Relaxed structures from a DFT study of a Si vacancy near the interface of HfO2/SiO2 on Si(001)

They can include metastable forms and reference structures, such as a clean host or a free molecule. Learned potentials proposed many of the starting structures, and made any amorphous part.

A periodic cell (H4Hf33O130Si121, charge -4), relaxed in r2SCAN:
288
Lattice="10.8885 0 0 0 10.8885 0 1.0762 -0.3654 37.9438" pbc="T T T"
O 2.809 2.783 0.178
O 8.261 8.166 0.202
Si 3.995 3.903 0.311
Si 9.415 9.313 0.264
Si 1.955 7.095 0.377
Si 4.05 9.444 0.449
Si 1.549 1.786 0.461
Si 7.144 7.023 0.499
Si 7.46 1.842 0.584
Si 9.132 3.628 0.633
Si 0.191 8.193 1.554
Si 2.776 0.103 1.652
Si 8.438 0.068 1.727
Si 5.626 2.829 1.681
Si 2.981 5.516 1.733
Si 8.251 5.441 1.812
Si 5.584 8.246 1.763
Si 10.939 2.818 1.887
Si 4.216 1.433 3.014
Si 9.726 6.852 3.021
Si 1.468 9.58 3.026
Si 1.513 4.215 3.096
Si 4.29 6.854 3.149
Si 6.981 9.63 3.068
Si 9.725 1.346 3.22
Si 6.874 4.163 3.185
Si 5.576 0.081 4.417
Si 2.863 2.789 4.418
Si 2.859 8.24 4.408
Si 8.347 8.229 4.401
Si 0.192 0 4.526
Si 8.29 2.76 4.47
Si 0.158 5.542 4.462
Si 5.595 5.53 4.569
Si 1.523 1.426 5.838
Si 6.927 1.417 5.822
Si 4.208 4.124 5.829
Si 9.676 4.149 5.804
Si 1.513 6.897 5.804
Si 4.223 9.595 5.793
Si 9.666 9.565 5.843
Si 6.999 6.917 5.851
Si 2.86 5.516 7.145
Si 2.888 0.068 7.188
Si 8.293 0.06 7.186
Si 5.585 2.776 7.184
Si 10.991 2.766 7.198
Si 8.337 5.512 7.188
Si 11.037 8.213 7.188
Si 5.614 8.291 7.204
Si 6.978 4.129 8.529
Si 1.506 4.156 8.492
Si 4.241 6.86 8.501
Si 1.493 9.585 8.536
Si 4.277 1.383 8.559
Si 9.555 1.457 8.607
Si 9.684 6.877 8.57
Si 6.924 9.694 8.628
Si 2.924 2.824 9.816
Si 10.96 0.04 9.866
Si 5.591 5.474 9.855
Si 11.057 5.482 9.883
Si 2.905 8.22 9.867
Si 8.294 8.257 9.909
Si 5.702 0.269 10.086
Si 8.086 2.719 10.062
Si 1.549 1.399 11.066
Si 9.642 4.097 11.145
Si 4.484 3.914 11.228
Si 1.581 6.815 11.208
Si 6.964 6.82 11.23
Si 4.354 9.566 11.154
Si 9.552 9.669 11.325
Si 6.314 2.037 12.112
Si 2.969 0.082 12.38
Si 11.025 2.669 12.4
Si 3.047 5.41 12.529
Si 11.049 8.205 12.542
Si 8.342 5.447 12.561
Si 5.664 8.196 12.629
Si 8.11 0.164 12.801
Si 4.502 1.273 13.735
Si 1.562 4.006 13.656
Si 1.687 9.55 13.68
Si 7.057 3.884 13.808
Si 9.822 1.314 13.941
Si 9.754 6.799 13.908
Si 4.291 6.818 14.006
Si 6.996 9.452 14.21
Si 2.776 2.474 14.918
Si 10.998 5.176 15.04
Si 0.65 0.164 15.089
Si 8.789 2.994 15.155
Si 5.924 5.564 15.177
Si 3.281 8.673 15.154
Si 5.033 10.346 15.2
Si 8.235 7.752 15.448
O 1.776 1.292 15.476
O 9.901 4.105 15.691
O 7.134 6.564 15.656
H 0.893 5.828 16.116
O 3.106 3.311 16.289
O 8.179 2.23 16.477
O 11.245 10.265 16.512
H 5.215 -0.085 16.611
O 5.252 5.188 16.625
O 2.46 8.553 16.611
O 8.847 7.997 16.976
Si 1.292 9.316 17.454
Si 2.628 3.345 17.831
Si 7.927 2.641 18.013
O 1.114 3.955 18.009
O 10.069 5.876 18.008
O 6.501 3.406 18.059
Si 5.368 4.555 18.093
Si 9.79 7.462 18.192
O 11.209 8.234 18.156
O 2.684 1.841 18.397
O 9.289 3.413 18.481
O 3.852 4.152 18.556
Si 10.554 4.447 18.623
O 2.001 10.196 18.611
O 7.637 1.354 18.922
O 5.957 5.543 19.241
Si 2.105 0.721 19.388
O 9.086 7.728 19.656
O 0.611 1.238 19.799
O 6.764 9.98 19.953
Si 7.638 0.439 20.243
O 10.78 4.66 20.2
O 9.231 0.14 20.482
O 3.023 0.565 20.698
Si 6.417 5.13 20.753
Si 10.498 0.965 21.021
O 7.855 4.439 20.99
Si 9.234 7.937 21.266
Hf 6.023 8.725 21.278
O 5.296 4.108 21.371
O 6.442 6.576 21.49
O 4.157 8.12 21.463
O 7.144 1.131 21.608
O 3.228 5.697 21.599
O 10.357 8.912 21.738
Hf 9.726 4.391 21.791
O 10.093 2.337 21.859
O 2.852 3.105 22.045
O 9.357 6.491 22.049
Si 3.891 4.322 22.115
O 1.622 7.72 22.089
O 7.883 8.479 22.064
Si 3.095 7.181 22.231
O 11.272 0.258 22.26
Hf 3.148 1.014 22.607
O 5.45 10.152 22.559
O 11.293 4.734 23.094
Hf 0.812 9.212 23.142
Hf 7.607 6.587 23.338
O 2.743 9.959 23.27
Hf 6.618 0.779 23.508
O 4.853 1.796 23.466
O 1.692 1.781 23.727
O 3.87 4.529 23.778
O 6.476 4.946 23.789
Hf 10.508 1.518 23.927
O 8.876 4.804 23.923
O 3.471 7.212 23.884
O 8.468 1.927 23.99
O 5.932 7.58 24.013
Hf 1.879 3.804 24.135
Hf 4.523 9.21 24.236
Hf 10.46 5.993 24.673
O 8.817 7.401 24.73
O 11.522 7.817 24.653
O 10.776 10.605 24.709
O 6.394 10.073 24.848
Hf 5.051 5.882 24.947
Hf 7.498 3.556 25.007
O 3.949 0.176 25.235
O 11.04 3.006 25.23
O 6.539 1.676 25.431
O 1.428 5.454 25.357
Hf 4.517 2.191 25.68
O 2.707 3.035 25.868
O 5.573 3.981 25.922
Hf 2.151 7.263 26.046
O 3.707 8.617 26.012
O 6.769 6.223 26.251
O 3.75 5.954 26.462
O 8.758 9.718 26.5
O 9.923 5.934 26.569
Hf 8.448 7.588 26.762
Hf 10.634 10.404 26.785
Hf 6.791 10.511 26.781
O 7.991 3.723 26.894
O 1.377 9.091 26.941
O 1.624 0.745 26.981
O 10.013 1.423 27.043
Hf 3.264 10.359 27.034
Hf 1.006 2.642 27.156
O 4.566 1.279 27.452
O 6.897 8.608 27.602
Hf 6.557 5.002 27.887
O 10.091 7.869 28.024
O 7.238 1.112 28.127
O 1.929 6.831 28.066
O 10.403 3.853 28.212
Hf 8.865 2.443 28.332
O 2.256 3.775 28.331
Hf 3.466 5.457 28.504
O 8.136 6.097 28.548
O 4.934 3.88 28.563
Hf 10.063 5.808 28.721
O 5.206 6.559 28.744
O 10.661 10.3 28.876
Hf 0.898 8.492 29.008
O 2.885 9.635 29.006
Hf 5.572 1.918 29.178
Hf 5.604 8.596 29.151
O 0.905 1.87 29.421
O 7.297 3.433 29.385
O 5.409 -0.169 29.818
O 3.697 1.611 29.984
Hf 2.316 3.021 30.222
O 11.116 6.911 30.151
O 9.233 1.841 30.253
O 7.215 8.419 30.251
O 2.876 5.163 30.385
Hf 10.868 0.481 30.585
Hf 3.613 10.472 30.639
O 9.533 4.644 30.773
O 0.879 9.375 30.919
O 4.457 8.604 30.97
O 5.827 2.578 31.274
Hf 7.9 3.256 31.355
O 1.893 0.875 31.676
O 1.041 3.75 31.711
Si 7.614 8.497 31.792
Si 10.548 4.536 32.01
O 9.095 7.931 32.036
O 3.469 3.447 32.111
O 7.08 4.952 32.08
Hf 11.077 7.892 32.117
O 9.854 0.122 32.307
O 2.366 7.265 32.256
O 7.409 10.01 32.331
Si 4.797 2.657 32.526
Hf 2.484 5.248 32.453
O 7.802 1.76 32.651
O 11.171 5.864 32.677
O 6.495 7.624 32.692
O 3.177 9.885 32.803
Si 8.376 0.285 32.927
O 4.206 1.179 32.922
O 4.715 5.983 32.936
Hf 4.053 8 32.906
Si 2.695 0.518 33.058
O 9.757 3.622 33.128
Si 6.368 5.991 33.053
O 5.4 3.357 33.881
O 11.11 8.757 33.922
O 1.876 0.831 34.381
O 2.414 5.252 34.43
O 7.15 5.897 34.496
O 8.221 0.113 34.563
Si 9.945 3.486 34.773
O 3.414 7.67 34.822
O 11.47 2.943 35.145
O 8.754 2.553 35.309
O 9.581 4.955 35.337
O 9.218 7.503 35.262
O 3.447 2.586 35.385
Si 5.074 2.844 35.399
Si 2.433 6.521 35.428
Si 10.716 8.178 35.358
Si 1.914 2.013 35.494
Si 8.428 6.107 35.48
Si 7.771 1.283 35.576
O 6.158 1.615 35.556
O 11.806 7.045 35.731
O 10.755 9.261 36.611
O 5.4 3.846 36.651
O 2.833 5.947 36.91
O 1.815 1.317 36.958
O 7.79 6.059 36.98
O 8.106 0.818 37.083
H 5.771 9.658 37.183
H 10.701 3.688 37.253
O 4.044 7.947 37.91

A periodic cell (H4Hf33O130Si121, charge -4), relaxed in r2SCAN:
288
Lattice="10.8885 0 0 0 10.8885 0 1.0762 -0.3654 37.9438" pbc="T T T"
O 2.83 2.76 0.155
O 8.285 8.147 0.205
Si 4.015 3.881 0.298
Si 9.442 9.291 0.272
Si 1.574 1.756 0.436
Si 1.982 7.07 0.378
Si 4.074 9.418 0.446
Si 7.176 6.998 0.509
Si 7.482 1.823 0.581
Si 9.154 3.607 0.625
Si 2.8 0.082 1.645
Si 0.217 8.169 1.556
Si 8.459 0.048 1.727
Si 5.647 2.81 1.674
Si 3.006 5.49 1.732
Si 8.281 5.417 1.818
Si 5.607 8.222 1.761
Si 0.077 2.79 1.868
Si 4.238 1.414 3.009
Si 9.752 6.832 3.026
Si 1.492 9.561 3.024
Si 1.534 4.189 3.088
Si 4.312 6.833 3.149
Si 7.002 9.61 3.066
Si 9.749 1.329 3.214
Si 6.895 4.141 3.184
Si 5.598 0.063 4.415
Si 2.885 2.77 4.414
Si 2.882 8.221 4.407
Si 8.369 8.211 4.401
Si 0.214 -0.017 4.523
Si 8.314 2.741 4.468
Si 0.184 5.519 4.461
Si 5.618 5.51 4.568
Si 1.544 1.409 5.835
Si 6.949 1.4 5.82
Si 4.228 4.107 5.828
Si 9.698 4.133 5.805
Si 1.535 6.879 5.804
Si 7.02 6.899 5.849
Si 9.686 9.549 5.843
Si 4.243 9.578 5.793
Si 2.881 5.5 7.148
Si 8.312 0.044 7.187
Si 2.908 0.053 7.188
Si 5.606 2.761 7.184
Si 11.015 2.75 7.198
Si 8.358 5.498 7.188
Si 11.057 8.197 7.189
Si 5.635 8.273 7.202
Si 1.527 4.142 8.498
Si 7.001 4.114 8.528
Si 4.26 6.846 8.504
Si 1.512 9.572 8.537
Si 4.298 1.366 8.559
Si 9.575 1.446 8.604
Si 9.703 6.864 8.573
Si 6.938 9.68 8.625
Si 2.944 2.806 9.821
Si 10.979 0.031 9.867
Si 5.615 5.461 9.855
Si 11.075 5.47 9.89
Si 2.925 8.21 9.871
Si 8.31 8.25 9.909
Si 5.727 0.261 10.085
Si 8.103 2.7 10.06
Si 1.564 1.389 11.075
Si 9.655 4.083 11.147
Si 4.501 3.907 11.234
Si 1.597 6.808 11.211
Si 6.978 6.817 11.23
Si 4.37 9.565 11.155
Si 9.563 9.669 11.327
Si 6.301 2.071 12.165
Si 2.982 0.073 12.392
Si 11.042 2.662 12.411
Si 3.062 5.405 12.541
Si 11.064 8.204 12.545
Si 8.355 5.444 12.556
Si 5.673 8.194 12.629
Si 8.117 0.17 12.807
Si 1.578 4.002 13.67
Si 1.692 9.55 13.7
Si 4.503 1.271 13.758
Si 7.059 3.903 13.819
Si 9.765 6.796 13.903
Si 9.831 1.313 13.953
Si 4.294 6.83 14.014
Si 7.005 9.452 14.209
Si 2.783 2.472 14.947
Si 11.012 5.181 15.041
Si 0.653 0.162 15.115
Si 8.796 3.007 15.149
Si 5.919 5.583 15.196
Si 3.284 8.681 15.182
Si 5.047 10.344 15.214
Si 8.248 7.754 15.441
O 1.78 1.289 15.491
O 9.911 4.112 15.687
O 7.147 6.567 15.659
H 0.91 5.833 16.115
O 3.115 3.288 16.327
O 8.167 2.261 16.468
O 11.259 10.275 16.544
H 5.243 -0.087 16.624
O 5.23 5.24 16.644
O 2.471 8.572 16.643
O 8.871 8.01 16.957
Si 1.305 9.332 17.498
Si 2.631 3.34 17.871
Si 7.913 2.678 18.001
O 1.113 3.949 18.027
O 10.082 5.882 17.983
O 6.512 3.481 18.051
Si 5.355 4.604 18.113
Si 9.794 7.466 18.187
O 11.209 8.247 18.184
O 2.695 1.85 18.473
O 9.285 3.423 18.486
O 3.849 4.171 18.575
Si 10.552 4.458 18.622
O 2.011 10.211 18.658
O 7.584 1.378 18.874
O 5.92 5.592 19.272
Si 2.107 0.728 19.462
O 9.046 7.702 19.631
O 0.599 1.232 19.83
O 6.705 10.012 19.924
Si 7.599 0.46 20.192
O 10.756 4.697 20.198
O 9.19 0.158 20.417
O 2.984 0.585 20.799
Si 6.367 5.191 20.789
Si 10.438 0.976 21.012
O 7.818 4.519 21.008
Si 9.213 7.957 21.234
O 4.119 8.15 21.233
Hf 5.954 8.815 21.29
O 5.286 4.129 21.409
O 6.36 6.632 21.547
O 7.121 1.167 21.553
O 3.238 5.717 21.568
O 10.386 8.902 21.63
O 10.04 2.365 21.825
Hf 9.691 4.42 21.778
O 7.863 8.517 22.027
O 2.831 3.135 22.115
Si 3.873 4.354 22.14
O 9.338 6.531 22.067
Si 3.146 7.233 22.149
O 1.646 7.723 22.082
O 11.116 0.249 22.291
O 5.338 10.247 22.564
Hf 3.189 0.969 22.73
O 11.25 4.756 23.09
Hf 0.8 9.198 23.101
Hf 7.585 6.659 23.334
O 2.671 9.957 23.273
Hf 6.621 0.889 23.46
O 4.897 1.95 23.487
O 1.627 1.78 23.701
O 3.832 4.582 23.808
O 6.437 5.04 23.816
O 3.622 7.249 23.756
Hf 10.463 1.521 23.904
O 8.831 4.848 23.923
O 8.424 2.017 23.953
Hf 1.842 3.803 24.092
O 5.998 7.688 24.145
Hf 4.633 9.305 24.386
O 11.471 7.809 24.613
Hf 10.414 6.008 24.664
O 10.684 10.625 24.73
O 8.781 7.432 24.768
O 6.536 10.205 24.756
Hf 4.992 5.974 24.928
Hf 7.463 3.619 24.993
O 3.798 0.355 25.071
O 11.004 3.031 25.212
O 1.378 5.451 25.36
O 6.533 1.744 25.46
Hf 4.5 2.255 25.635
O 2.68 3.063 25.863
O 5.551 4.063 25.943
O 3.388 8.678 25.869
Hf 1.991 7.261 26.098
O 6.707 6.297 26.307
O 3.703 6.072 26.487
O 8.629 9.744 26.524
O 9.902 6.02 26.589
Hf 6.602 10.625 26.722
Hf 8.338 7.635 26.767
Hf 10.489 10.428 26.768
O 1.555 0.776 26.909
O 7.986 3.761 26.882
Hf 3.136 10.398 26.9
O 9.973 1.471 27.039
O 1.179 9.087 26.953
Hf 0.961 2.681 27.109
O 4.696 1.128 27.353
O 6.687 8.738 27.612
Hf 6.515 4.971 27.848
O 1.82 6.813 28.116
O 9.942 7.917 28.092
O 7.251 1.144 28.152
O 10.39 3.896 28.202
Hf 8.851 2.483 28.334
O 2.248 3.76 28.325
O 4.89 3.802 28.516
Hf 3.394 5.45 28.48
O 8.062 6.118 28.54
Hf 9.996 5.847 28.724
O 5.2 6.456 28.819
O 2.775 9.662 28.887
O 10.578 10.342 28.901
Hf 11.677 8.53 29.001
Hf 5.583 1.932 29.113
Hf 5.786 8.364 29.344
O 0.912 1.868 29.404
O 7.279 3.469 29.382
O 5.393 10.492 29.576
O 3.742 1.518 29.923
Hf 2.353 2.966 30.201
O 11.034 6.95 30.176
O 9.238 1.88 30.263
O 2.886 5.135 30.381
O 7.357 8.187 30.408
Hf 3.611 10.372 30.5
Hf 10.865 0.505 30.582
O 9.528 4.648 30.776
O 4.447 8.517 30.929
O 0.893 9.385 30.919
O 5.839 2.539 31.24
Hf 7.9 3.253 31.348
O 1.948 0.869 31.622
O 1.057 3.708 31.672
Si 10.57 4.505 31.985
Si 7.689 8.429 31.959
O 3.494 3.404 32.088
O 7.082 4.951 32.089
Hf 11.142 7.874 32.134
O 9.865 0.13 32.311
O 2.387 7.234 32.259
O 9.151 7.885 32.254
O 7.44 9.984 32.32
Hf 2.499 5.203 32.442
Si 4.831 2.626 32.512
O 7.792 1.746 32.645
O 11.222 5.822 32.653
O 3.221 9.86 32.724
O 6.498 7.617 32.81
Si 8.386 0.283 32.926
O 4.261 1.152 32.926
O 4.727 5.96 32.947
Hf 4.057 7.974 32.938
Si 2.752 0.496 32.997
O 9.783 3.595 33.112
Si 6.374 5.954 33.1
O 5.426 3.346 33.862
O 11.19 8.73 33.948
O 1.928 0.799 34.326
O 2.438 5.224 34.422
O 7.18 5.838 34.525
O 8.229 0.092 34.557
Si 9.98 3.454 34.756
O 3.415 7.644 34.823
O 11.501 2.896 35.117
O 8.783 2.527 35.292
O 9.627 4.924 35.324
O 9.251 7.473 35.268
O 3.473 2.563 35.359
Si 5.097 2.829 35.383
Si 2.445 6.479 35.436
Si 10.751 8.149 35.371
O 6.181 1.602 35.542
Si 1.95 1.965 35.459
Si 8.472 6.071 35.492
Si 7.792 1.266 35.572
O 11.823 6.998 35.752
O 5.418 3.83 36.636
O 10.788 9.235 36.618
O 1.855 1.269 36.923
O 2.868 5.914 36.91
O 7.839 6.018 36.991
O 8.126 0.802 37.077
H 10.716 3.666 37.241
H 5.795 9.631 37.179
O 4.067 7.922 37.901

A periodic cell (H4Hf33O130Si121, charge -3, net moment 1 μB), relaxed in r2SCAN:
288
Lattice="10.8885 0 0 0 10.8885 0 1.0762 -0.3654 37.9438" pbc="T T T"
O 2.833 2.736 0.133
O 8.295 8.116 0.181
Si 4.017 3.856 0.293
Si 9.444 9.267 0.263
Si 1.576 1.735 0.426
Si 1.985 7.047 0.377
Si 4.081 9.389 0.433
Si 7.18 6.974 0.499
Si 7.489 1.794 0.574
Si 9.157 3.576 0.614
Si 0.219 8.143 1.546
Si 2.802 0.052 1.626
Si 8.462 0.016 1.72
Si 5.649 2.775 1.656
Si 3.005 5.462 1.726
Si 8.282 5.386 1.803
Si 5.611 8.193 1.752
Si 0.079 2.762 1.86
Si 4.243 1.381 2.99
Si 9.758 6.796 3.011
Si 1.501 9.53 3.009
Si 1.535 4.157 3.083
Si 4.318 6.802 3.139
Si 7.01 9.572 3.06
Si 9.758 1.294 3.204
Si 6.898 4.1 3.164
Si 5.602 0.029 4.397
Si 2.895 2.736 4.396
Si 2.886 8.189 4.399
Si 8.374 8.164 4.391
Si 8.318 2.704 4.452
Si 0.184 5.487 4.456
Si 5.616 5.46 4.546
Si 0.227 10.834 4.51
Si 1.566 1.373 5.815
Si 6.95 1.364 5.804
Si 4.22 4.077 5.822
Si 9.695 4.09 5.793
Si 1.54 6.844 5.798
Si 7.024 6.828 5.824
Si 4.253 9.547 5.778
Si 9.701 9.503 5.819
Si 8.326 -0.002 7.147
Si 2.923 0.023 7.183
Si 5.604 2.728 7.167
Si 11.04 2.718 7.163
Si 8.353 5.439 7.195
Si 2.874 5.464 7.157
Si 5.628 8.191 7.152
Si 11.062 8.157 7.181
Si 9.631 1.383 8.541
Si 1.516 4.104 8.507
Si 6.966 4.067 8.545
Si 4.262 6.807 8.509
Si 1.531 9.533 8.517
Si 6.982 9.547 8.532
Si 4.295 1.368 8.56
Si 9.711 6.807 8.559
Si 11.012 -0.009 9.844
Si 5.696 0.044 9.927
Si 2.933 2.793 9.854
Si 5.611 5.442 9.891
Si 11.044 5.42 9.91
Si 2.911 8.174 9.872
Si 8.332 8.18 9.901
Si 8.198 2.651 9.979
Si 1.542 1.374 11.079
Si 9.604 4.075 11.219
Si 1.534 6.819 11.228
Si 6.974 6.8 11.25
Si 4.319 9.534 11.196
Si 4.288 4.103 11.289
Si 9.646 9.573 11.291
Si 6.744 1.449 11.525
Si 2.984 0.124 12.415
Si 11.035 2.666 12.422
Si 8.259 5.411 12.644
Si 2.954 5.527 12.614
Si 5.666 8.19 12.632
Si 11.061 8.188 12.59
Si 8.268 0.024 12.725
Si 4.512 1.431 13.661
Si 1.53 4.03 13.698
Si 1.665 9.603 13.698
Si 6.868 3.991 13.915
Si 9.698 6.804 13.915
Si 9.77 1.371 13.953
Si 4.284 6.894 14.061
Si 6.993 9.497 14.168
Si 2.764 2.49 14.933
Si 0.604 0.212 15.113
Si 8.666 3.073 15.14
Si 10.936 5.186 15.054
Si 5.049 10.484 15.118
Si 3.296 8.786 15.165
Si 5.943 5.702 15.267
O 1.719 1.346 15.503
Si 8.23 7.85 15.457
O 9.852 4.106 15.71
O 7.037 6.804 15.816
H 0.848 5.838 16.119
O 3.116 3.306 16.321
H 5.284 0.046 16.527
O 8.128 2.267 16.481
O 11.242 10.308 16.55
O 5.183 5.327 16.683
O 2.511 8.667 16.651
O 8.92 8.113 16.952
Si 1.308 9.377 17.486
Si 2.612 3.373 17.849
Si 7.88 2.711 18
O 1.088 3.972 18.011
O 10.053 5.924 17.995
O 6.476 3.511 18.06
Si 5.318 4.636 18.11
Si 9.812 7.519 18.168
O 11.248 8.262 18.189
O 2.682 1.888 18.475
O 9.25 3.462 18.497
O 3.815 4.205 18.589
Si 10.528 4.486 18.596
O 1.981 10.245 18.684
O 7.557 1.438 18.927
O 5.9 5.609 19.285
Si 2.089 0.771 19.452
O 9.058 7.76 19.627
O 0.595 1.297 19.855
O 6.715 10.048 19.966
Si 7.592 0.516 20.232
O 10.76 4.715 20.182
O 9.184 0.212 20.458
O 2.976 0.614 20.795
Si 6.386 5.184 20.771
Si 10.44 1.026 21.032
O 7.836 4.527 21.032
Si 9.215 7.984 21.224
Hf 6.017 8.784 21.286
O 5.295 4.144 21.417
O 6.395 6.642 21.507
O 7.125 1.196 21.616
O 3.261 5.75 21.657
O 10.36 8.95 21.656
Hf 9.727 4.456 21.771
O 4.163 8.22 21.836
O 10.054 2.403 21.878
O 7.865 8.547 22.044
O 2.84 3.152 22.12
O 9.334 6.559 22.056
O 1.575 7.708 22.145
Si 3.899 4.354 22.169
O 11.14 0.292 22.302
Si 3.038 7.184 22.355
O 5.424 10.257 22.544
Hf 3.153 1.039 22.701
O 11.283 4.803 23.108
Hf 0.735 9.246 23.133
Hf 7.589 6.617 23.321
O 2.641 9.976 23.27
Hf 6.601 0.839 23.504
O 4.886 1.916 23.495
O 1.635 1.814 23.729
O 3.862 4.562 23.835
O 6.466 4.989 23.818
Hf 10.465 1.546 23.931
O 8.861 4.858 23.932
O 8.438 1.979 23.997
O 3.373 7.19 24.019
O 5.894 7.603 24.03
Hf 1.845 3.837 24.139
Hf 4.473 9.201 24.129
Hf 10.433 6.038 24.695
O 11.474 7.846 24.659
O 10.689 10.618 24.718
O 8.751 7.45 24.751
O 6.299 10.128 24.838
Hf 7.508 3.596 25.005
Hf 5.044 5.921 24.982
O 3.813 0.292 25.107
O 11.012 3.06 25.234
O 1.392 5.487 25.405
O 6.545 1.698 25.471
Hf 4.514 2.241 25.646
O 2.697 3.053 25.878
O 5.586 4.02 25.953
Hf 2.149 7.313 26.016
O 3.701 8.717 25.989
O 6.723 6.278 26.298
O 3.754 6.008 26.503
O 8.632 9.779 26.512
O 9.843 5.989 26.58
Hf 8.344 7.634 26.762
Hf 10.537 10.414 26.776
Hf 6.703 10.627 26.752
O 1.54 0.776 26.9
O 8.003 3.758 26.895
O 1.32 9.126 26.888
Hf 3.141 10.445 26.933
O 9.975 1.452 27.031
Hf 0.973 2.69 27.14
O 4.644 1.169 27.376
O 6.697 8.719 27.587
Hf 6.539 4.969 27.882
O 10.022 7.944 27.994
O 1.928 6.882 28.067
O 7.253 1.158 28.15
O 10.403 3.901 28.197
Hf 8.877 2.48 28.346
O 2.259 3.783 28.323
O 4.914 3.813 28.537
Hf 3.415 5.47 28.498
O 8.075 6.159 28.544
Hf 10.004 5.853 28.706
O 5.227 6.466 28.825
O 2.785 9.713 28.918
O 10.629 10.336 28.871
Hf 0.856 8.523 28.976
Hf 5.588 1.945 29.149
Hf 5.772 8.395 29.334
O 0.924 1.875 29.379
O 7.307 3.475 29.386
O 5.418 10.539 29.615
O 3.745 1.548 29.933
O 11.067 6.948 30.117
Hf 2.353 2.986 30.204
O 9.261 1.87 30.256
O 2.879 5.141 30.383
O 7.353 8.217 30.375
Hf 3.635 10.404 30.534
Hf 10.893 0.493 30.577
O 9.544 4.652 30.751
O 4.449 8.53 30.919
O 0.893 9.372 30.898
O 5.853 2.54 31.24
Hf 7.923 3.255 31.366
O 1.943 0.864 31.614
O 1.059 3.697 31.677
Si 7.693 8.423 31.933
Si 10.576 4.507 31.972
O 3.503 3.409 32.078
O 7.082 4.946 32.073
Hf 11.146 7.876 32.128
O 9.156 7.864 32.2
O 9.878 0.114 32.286
O 2.393 7.234 32.251
O 7.453 9.973 32.31
Si 4.833 2.623 32.508
Hf 2.507 5.204 32.453
O 7.808 1.731 32.627
O 11.229 5.826 32.628
O 3.212 9.856 32.724
O 6.502 7.607 32.777
Si 8.402 0.268 32.917
O 4.255 1.14 32.887
O 4.726 5.958 32.936
Hf 4.058 7.971 32.941
Si 2.742 0.492 32.999
O 9.767 3.602 33.087
Si 6.375 5.95 33.088
O 5.432 3.331 33.855
O 11.177 8.726 33.929
O 1.917 0.795 34.32
O 2.437 5.216 34.42
O 8.247 0.082 34.543
O 7.177 5.835 34.509
Si 9.975 3.449 34.742
O 3.415 7.633 34.814
O 11.5 2.895 35.087
O 9.245 7.468 35.243
O 3.475 2.549 35.335
O 8.778 2.52 35.267
O 9.625 4.921 35.302
Si 5.101 2.811 35.38
Si 2.441 6.471 35.437
Si 10.742 8.144 35.36
O 6.186 1.581 35.524
Si 1.946 1.965 35.453
Si 8.468 6.065 35.481
Si 7.799 1.252 35.563
O 11.817 6.992 35.724
O 5.422 3.811 36.628
O 10.786 9.223 36.606
O 1.848 1.268 36.911
O 2.857 5.898 36.903
O 7.837 6.003 36.975
O 8.141 0.783 37.06
H 10.716 3.626 37.224
H 5.804 9.596 37.162
O 4.076 7.89 37.888
